Formula	Symmetry	Case	Theory	Remark	Result	observed
GeSc2Se3S	Imm2, no. 44	-	PBE	-	mean electron mass 0.46 electron masses	-
B1 SrO	-	Ag replacing Sr (Ag_Sr), 25% Ag-doped	PBEsol	-	lattice constant a 5.014 Å; mean distance from the doped site to its 6 nearest neighbours 2.507 Å; change in volume per atom -6.868 %	-
Mg2ZnO3(10-10)	P-3m1, no. 164	7.8 Å slab	HSE06	-	electron affinity 3.80 eV	-
HfGe2	-	(001)-oriented film, around 9 angstroms thick, outermost hafnium swapped out for lutetium	LDA	-	mean distance to the nearest neighbour 2.624 Å; height between the outermost atoms 7.688 Å; distance from a replaced site to the nearest atom of the rest of the film 2.777 Å	-
Na4SeSO8	F222, no. 22	-	PBE	doubtful	hole mass (harmonic mean over directions) 5.601 m_e	-
ordered Ge0.5Si0.5O2	C222_1, no. 20	-	LDA	doubtful: it includes the strain energy of another functional's geometry	energy of formation -2.41 eV per atom	-
ordered GeS0.5Se0.5	P2_1/m, no. 11	2D sheet, layer number N = 1	rev-vdW-DF2	-	mean distance to the nearest neighbour 2.467 Å; height between the outermost atoms 2.501 Å; lattice constant a 3.838 Å; lattice constant b 4.263 Å	-
TiFe	-	(110)-oriented film, around 8 angstroms thick, outermost iron swapped out for osmium	PBEsol	-	mean distance to the nearest neighbour 2.527 Å; height between the outermost atoms 6.450 Å; distance from a replaced site to the nearest atom of the rest of the film 2.529 Å	-
ZrGaH3	C2/c, no. 15	N replacing H (N_H) (next to 2 Ga, 2 H and 1 Zr), sublattice concentration 1/18	PET-MAD-S 1.6 (machine-learned potential)	-	substitution energy 0.36 eV	-
NiSi(001)	Pmmn, no. 59	14.0 Å slab	PBE	-	density of states within about 0.2 eV of the Fermi level 0.403 states/eV per atom	-
K8SnSi3O12	Pm	-	r2SCAN	doubtful	theoretical band gap 3.73 eV	-
ZrTiO4	Pc	(010) surface, 5.0 Å film	SevenNet-0 (machine-learned potential)	-	surface energy 0.63 J/m²	-
Pb4SeSTe2	P2/m, no. 10	-	PBEsol	-	volume 30.1 Å³ per atom	-
ordered Hf0.5Zr0.5O2	Pmmn, no. 59	-	HSE06@PBE	-	theoretical band gap 6.24 eV	-
In2AlSb2As(11-20)	P3m1, no. 156	6.6 Å slab	HSE06	-	ionization potential 5.18 eV	-
Ga3Sb2P	Imm2, no. 44	-	HSE06@PBE	-	theoretical smallest direct gap 0.777 eV	-
GaSb	-	(110)-oriented film, around 9 angstroms thick, outermost antimony swapped out for nitrogen	PBE	-	density of states within about 0.2 eV of the Fermi level 0.624 states/eV per atom	-
ZrTe2	P-3m1, no. 164	2D sheet, layer number N = 1	PBE+D3(BJ)	-	cleavage energy 0.56 J/m²	-
Ga2AlPAs2	Cm, no. 8	-	PBEsol	-	longitudinal speed of sound in a polycrystal 5.535 km/s; transverse speed of sound in a polycrystal 3.184 km/s; elastic Debye temperature 376.4 K	-
NaSmS2	R-3m, no. 166	-	PET-OMat-S (machine-learned potential)	-	energy of formation -1.83 eV per atom	-
VNbC2	P-6m2, no. 187	-	PBEsol	-	energy of formation -0.14 eV per atom	-
WSe2	-	As substituting for Se in a sheet, 1 in 24	PET-OMAD-S (machine-learned potential)	-	substitution energy 1.03 eV	-
BeCdSi2P4	I-4	neutral Cd vacancy, 32-atom cell	PBE	-	mean outward shift of the defect site's first shell of neighbours -0.116 Å; largest shift of a host atom 0.130 Å	-
monoclinic InSe	-	2D sheet, 3 monolayers	rev-vdW-DF2	-	cleavage energy 0.42 J/m²	-
CdMnTe2(11-20)	P3m1, no. 156	9.0 Å slab	PBEsol	not the ground state	electron affinity 4.38 eV	-
AgAsO2(001)	C2, no. 5	18.9 Å slab	PBEsol	-	electron affinity 2.94 eV	-
CdS(10-10)	P6_3/mmc, no. 194	9.9 Å slab	HSE06@PBE	-	electron affinity 4.92 eV	CdS (P63mc): electron affinity 4.5 eV
ordered Ta0.75Nb0.25C	P4/mmm, no. 123	neutral Ta vacancy (V_Ta) (site 2 of 2), 32-atom supercell	PBE	-	mean outward shift of the defect site's first shell of neighbours 0.031 Å; largest shift of a host atom 0.086 Å	-
TaSnS2Se2	P2/m, no. 10	-	LDA	-	density of states within about 0.2 eV of the Fermi level 0.396 states/eV per atom	-
ScGa2Al3N6(010)	C2/m, no. 12	8.9 Å slab	PBE0	-	theoretical band gap 2.01 eV	-
Si5C	Imm2, no. 44	B replacing C (B_C), 20% B-doped	PBE	-	density of states within about 0.4 eV of the Fermi level 0.083 states/eV per atom	-
Ti3VC2N2	R3m, no. 160	S replacing C (S_C) (next to 3 Ti and 3 V), 25% S-doped	optB88-vdW	-	density of states within about 0.4 eV of the Fermi level 0.460 states/eV per atom	-